Simulation summary

amorphous InGaZnO4 (cooled at 3 K/ps), O atom (bonded to 2 In and 2 Zn at 2.04 to 2.22 Å), defect-free, quenched sample 3 by r²SCAN with semicore states (remark: such values missed their lab check; a learned potential made the glass; the sign means little, as η is near 1) => ¹⁷O quadrupole coupling constant (C_Q) -1.65 MHz
a-In-Ga-O (cation ratio In:Ga = 3:1), O atom (bonded to 2 In and 1 Ga; to 2 In and 2 Ga without the defect; 2.07 Å from the defect) at an O vacancy (charge +2; the missing O was bonded to 3 In and 1 Ga; nearest metals In at 2.2 Å, Ga at 2.3 Å, In at 2.3 Å, In at 2.8 Å and Ga at 3.1 Å) by HSE06 on r²SCAN geometries (remark: such values missed their lab check; a learned potential made the glass) => ¹⁷O quadrupole coupling constant (C_Q) 6.45 MHz
amorphous 5:1:6 indium-gallium-zinc oxide, O atom (bonded to 2 In and 2 Zn at 2.02 to 2.36 Å), defect-free, quenched sample 4 by LAK on r²SCAN geometries (remark: such values missed their lab check; a learned potential made the glass; the sign means little, as η is near 1) => ¹⁷O quadrupole coupling constant (C_Q) -2.35 MHz
amorphous In-Ga-Zn oxide (In:Ga:Zn = 1:3:2), O atom (bonded to 2 In and 1 Ga; 2.78 Å from the defect) at interstitial H (charge +1; as a hydroxyl; nearest metals Ga at 2.4 Å, Ga at 2.5 Å, Ga at 2.5 Å, Ga at 2.7 Å and In at 3.2 Å) by r2SCAN (remark: such values missed their lab check; a learned potential made the glass) => ¹⁷O quadrupole coupling constant (C_Q) 4.03 MHz, asymmetry parameter of the nuclear quadrupole interaction 0.21
amorphous 10:1:1 indium-gallium-zinc oxide, O atom (bonded to 3 In and 1 Zn; 3.60 Å from the defect) at interstitial H (charge +1; as a hydroxyl; nearest metals In at 2.5 Å, In at 2.6 Å, In at 2.7 Å, In at 2.9 Å and In at 3.1 Å) by r2SCAN (remark: such values missed their lab check; a learned potential made the glass; includes a lasting rearrangement of the glass) => ¹⁷O quadrupole coupling constant (C_Q) 2.12 MHz, asymmetry parameter of the nuclear quadrupole interaction 0.50
a-In-Zn-O (cation ratio In:Zn = 1:2), O atom (bonded to 1 In and 3 Zn; 3.55 Å from the defect) at an O vacancy (charge 0; the missing O was bonded to 1 In and 3 Zn; nearest metals In at 1.9 Å, Zn at 2.0 Å, Zn at 2.5 Å, Zn at 2.6 Å and Zn at 3.3 Å) by HSE06 on r²SCAN geometries (remark: such values missed their lab check; a learned potential made the glass; the structure isn't a minimum in HSE06; includes a lasting rearrangement of the glass) => ¹⁷O quadrupole coupling constant (C_Q) -1.81 MHz
amorphous In-Ga-Zn oxide (In:Ga:Zn = 4:2:3), O atom (bonded to 1 In, 1 Ga and 2 Zn; 3.86 Å from the defect) at interstitial H (charge -1; as a hydroxyl; nearest metals Zn at 2.3 Å, Ga at 2.3 Å, Zn at 2.6 Å, Zn at 2.7 Å and In at 2.7 Å) by LAK on r²SCAN geometries (remark: such values missed their lab check; a learned potential made the glass; metals trap two of the electrons, and in HSE06 such forms are almost never as stable as charge +1) => ¹⁷O quadrupole coupling constant (C_Q) 1.65 MHz
a-In-Zn-O (cation ratio In:Zn = 1:3), O atom (bonded to 1 In and 3 Zn at 1.91 to 2.16 Å) (the 2nd highest in coupling of 3 such), defect-free, quenched sample 4 by r²SCAN with semicore states (remark: such values missed their lab check; a learned potential made the glass) => ¹⁷O quadrupole coupling constant (C_Q) 1.39 MHz
a-Ga-Zn-O (cation ratio Ga:Zn = 1:2), O atom (bonded to 2 Ga and 1 Zn; 2.74 Å from the defect) at interstitial H (charge -1; as H on metal; nearest metals Zn at 1.6 Å, Zn at 1.8 Å, Zn at 2.8 Å, Zn at 3.2 Å and Ga at 3.3 Å) by r2SCAN (remark: such values missed their lab check; a learned potential made the glass; usually not the lowest form at this charge; includes a lasting rearrangement of the glass) => ¹⁷O quadrupole coupling constant (C_Q) 4.93 MHz, asymmetry parameter of the nuclear quadrupole interaction 0.69
a-In-Ga-O (cation ratio In:Ga = 1:1), O atom (bonded to 2 In and 1 Ga; 2.91 Å from the defect) at an O vacancy holding one H (charge +1; as H on metal; the missing O was bonded to 3 In and 1 Ga; nearest metals Ga at 1.9 Å, In at 2.2 Å, In at 2.5 Å, In at 2.8 Å and In at 3.2 Å) by r2SCAN (remark: such values missed their lab check; a learned potential made the glass) => ¹⁷O quadrupole coupling constant (C_Q) 5.38 MHz, asymmetry parameter of the nuclear quadrupole interaction 0.19
amorphous 1:3:6 indium-gallium-zinc oxide, O atom (bonded to 1 In and 3 Zn at 1.93 to 2.14 Å), defect-free, quenched sample 3 by HSE06 on r²SCAN geometries (remark: such values missed their lab check; a learned potential made the glass) => ¹⁷O quadrupole coupling constant (C_Q) -2.23 MHz
amorphous 5:1:3 indium-gallium-zinc oxide, O atom (bonded to 3 In and 2 Zn at 2.04 to 2.56 Å), defect-free, quenched sample 2 by r²SCAN with semicore states (remark: such values missed their lab check; a learned potential made the glass) => ¹⁷O quadrupole coupling constant (C_Q) 0.90 MHz
amorphous In-Ga-Zn oxide (In:Ga:Zn = 2:1:2), O atom (bonded to 2 In and 1 Zn; 3.64 Å from the defect) at interstitial H (charge +1; as a hydroxyl; nearest metals In at 2.5 Å, In at 2.7 Å, In at 2.8 Å, Zn at 2.8 Å and In at 2.9 Å) by LAK on r²SCAN geometries (remark: such values missed their lab check; a learned potential made the glass; includes a lasting rearrangement of the glass) => ¹⁷O quadrupole coupling constant (C_Q) 5.40 MHz
a-Ga-Zn-O (cation ratio Ga:Zn = 1:5), O atom (bonded to 2 Ga and 1 Zn; 2.81 Å from the defect) at interstitial H (charge -1; as a hydroxyl; nearest metals Zn at 2.5 Å, Zn at 2.6 Å, Zn at 2.7 Å, Zn at 3.0 Å and Zn at 3.0 Å) by HSE06 on r²SCAN geometries (remark: such values missed their lab check; a learned potential made the glass; it may ionize in a larger cell; metals trap two of the electrons, and in HSE06 such forms are almost never as stable as charge +1) => ¹⁷O quadrupole coupling constant (C_Q) 5.70 MHz
amorphous In-Ga-Zn oxide (In:Ga:Zn = 4:1:1), O atom (bonded to 3 In and 1 Zn at 2.06 to 2.31 Å), defect-free, quenched sample 1 by HSE06 on r²SCAN geometries (remark: such values missed their lab check; a learned potential made the glass) => ¹⁷O quadrupole coupling constant (C_Q) 3.11 MHz
a-Ga-Zn-O (cation ratio Ga:Zn = 1:1), O atom (bonded to 2 Ga and 1 Zn at 1.83 to 1.98 Å), defect-free, quenched sample 2 by r²SCAN with semicore states (remark: such values missed their lab check; a learned potential made the glass) => ¹⁷O quadrupole coupling constant (C_Q) 3.94 MHz
amorphous 2:1:1 indium-gallium-zinc oxide, O atom (bonded to 2 In and 1 Ga; to 3 In and 1 Ga without the defect; 3.51 Å from the defect) at interstitial H (charge +1; as a hydroxyl; nearest metals Ga at 2.3 Å, In at 2.4 Å, Ga at 2.5 Å, Ga at 2.8 Å and In at 3.0 Å) by LAK on r²SCAN geometries (remark: such values missed their lab check; a learned potential made the glass) => ¹⁷O quadrupole coupling constant (C_Q) -3.39 MHz
amorphous-phase Ga2O3, O atom (bonded to 3 Ga; 2.32 Å from the defect) at interstitial H (charge +1; as a hydroxyl; nearest metals Ga at 2.3 Å, Ga at 2.4 Å, Ga at 2.5 Å, Ga at 2.7 Å and Ga at 3.1 Å) by r2SCAN (remark: such values missed their lab check; a learned potential made the glass) => ¹⁷O quadrupole coupling constant (C_Q) 5.37 MHz, asymmetry parameter of the nuclear quadrupole interaction 0.26